Simulation summary

- B2 WMo (Pm-3m): PBEsol volume per atom 15.5 Å³/atom
- CoHgO2 (R3m): PBEsol (remark: not the ground state) mass density 8.916 g/cm³, avg. NN distance rNN 1.916 Å, unit-cell edge length a 2.992 Å, c-axis lattice parameter 21.01 Å, mean Co-site bond distance (CN = 4) 1.799 Å
- Ni7CuC2 (P4/mmm): PET-OMat-S (machine-learned potential) volume per atom 10.4 Å³/atom
- AlInScN3 (P3m1): mBJ hole effective mass (harmonic mean over directions) 0.790 m_0
- wurtzite ZnS, started as wurtzite: LDA relative energy E_rel (reference: P63mc structure) 2.40 meV/atom
- TaCaO3 (Pm-3m): PBEsol incompressibility 203 GPa
- Zn3CdMg2Se6 (P3m1), +0.5% biaxial strain in the (11-20) plane: CHGNet 0.3.0+D3(BJ) (machine-learned potential) strain energy 0.223 meV/atom, avg. in-plane stress (+ = tension) 0.282 GPa
- pyrolusite (MnO2), -1% biaxial strain in the (001) plane: LDA net magnetization 0.00 μ_B/atom